Computed values

formula & case & functional & remark & result \\
\hline
Si(100)-(2×1), with one H on each dimer atom, carrying the product of Si-H* + Ru(C6H6)(chd) → Si-Ru(C6H6)(chd·H)* & reaction Ru(C6H6)(chd·H)* + H2 → RuH(C6H6)* + chd·H2, in-plane cell area 1.18 nm², pressure of the gas 10 Pa & transition-state theory on optB88-vdW//r2SCAN+rVV10 & not checked against measurements; a higher saddle may lie on the way; a lower path may exist; the saddle covers only part of the step & log10 of net reaction events per site per second at 150 °C, disregarding competing reactions -6.4; log10 of net reaction events per site per second at 250 °C, disregarding competing reactions -4.4; log10 of net reaction events per site per second at 350 °C, disregarding competing reactions -3.0; log10 of net reaction events per site per second at 450 °C, disregarding competing reactions -2.0 \\
clean Co(0001) surface & reaction CoCp2 → C10H9Co* + H* (by C-H scission; CoCp2 = bis(cyclopentadienyl)cobalt) at a full inhibitor layer of acetic acid (bound by AcOH → C2H3O2* + ½ H2; 6.8 per nm²), less one molecule per cell,, 1.47 nm² supercell & rev-vdW-DF2//r2SCAN+rVV10 & not checked against measurements; its electronic state is in doubt; the inhibitors move aside, over an unknown barrier & activation barrier from the adsorbed state 1.11 eV \\
bare Ru(0001) & (cyclopentadienyl)tris(dimethylamido)hafnium adsorbed on a full inhibitor layer of butyl(dimethylamino)dimethylsilane (bound by SiMe2(nBu)(NMe2) → SiC8H20N* + ½ H2; 1.9 per nm²), less one molecule per cell,, 1.57 nm² cell & rev-vdW-DF2//r2SCAN+rVV10 & not checked against measurements & adsorption energy for molecular (undissociated) adsorption, negative if favorable -1.61 eV \\
clean RuO$_{2}$(110) surface & HfCl4 adsorbed on a full inhibitor layer of aniline (bound by aniline → C6H6N* + H*; 1.7 per nm²), 1.18 nm² supercell & transition-state theory on optB88-vdW//r2SCAN+rVV10 & not checked against measurements; its electronic state is in doubt; r2SCAN+rVV10's magnetism here may be an artefact; with estimated vibrations & k$_{B}$ T² d ln k$_{des}$/dT for molecular desorption at 250 °C 2.78 eV; 150 °C rate constant for desorption as the intact molecule, as log10(k/s⁻¹) -14.9; 250 °C rate constant for desorption as the intact molecule, as log10(k/s⁻¹) -8.5; 350 °C rate constant for desorption as the intact molecule, as log10(k/s⁻¹) -4.2 \\
bare Mo(110) & MoF6 adsorbed on a full inhibitor layer of butanal (bound by butanal → C4H7O* + ½ H2; 5.9 per nm²), less one molecule per cell,, 1.54 nm² cell, gas at 10 Pa & transition-state theory on r2SCAN+rVV10 & not checked against measurements; it binds more strongly between the inhibitors; the adsorbed precursor is ionized, so this holds only at about one per cell; with estimated vibrations & log10 θ$_{mol}$,eq (fractional, non-reactive) at 400 °C -0.1 \\
amorphous HfO$_{2}$ with 6.7 OH/nm² & reaction Mo(NMe2)4 → Mo(NMe2)3* + NMe2* (Mo(NMe2)4 = tetrakis(dimethylamido)molybdenum), in-plane cell area 1.19 nm², pressure of the gas 10 Pa & transition-state theory on rev-vdW-DF2//r2SCAN+rVV10 & this method missed its lab check on sticking probabilities; a lower path may exist; a spin crossing wasn't calculated; a structure isn't fully relaxed; crowded by its periodic images; one patch of a glass that a learned potential made; other bonds change too; the path was followed in a higher electronic state; with estimated vibrations & base-10 logarithm of the unimolecular rate constant from the adsorbed state in s⁻¹ at 250 °C 0.1 \\
amorphous Al$_{2}$O$_{3}$ with 7.2 OH/nm² & reaction O-H* + MoF6 → O-MoF5* + HF at a full inhibitor layer of butylphosphonic acid (bound by BuPO3H2 + OH* → PC4H10O3* + H2O; 5.4 per nm²), in-plane cell area 1.11 nm², pressure of the gas 10 Pa & transition-state theory on HSE06-D3(BJ)//r2SCAN+rVV10 & not checked against measurements; from a constrained structure, not a true saddle; one patch of a glass that a learned potential made; the reference layer relaxed to a lower form; the slab has a lower form; with estimated vibrations & base-10 logarithm of the unimolecular rate constant from the adsorbed state in s⁻¹ at 400 °C -29.6 \\
amorphous TiO2 with 4.1 OH per nm², carrying the product of O-H* + MoO2(acac)2 → O-MoO2(acac)* + Hacac & reaction MoO2(acac)* + H2 → MoHO2* + Hacac, 1.46 nm² cell & r2SCAN+rVV10 & one patch of a glass that a learned potential made; the precursor's own reaction is doubtful & Bader charge of the reacting Mo atom at the transition state 2.70 e \\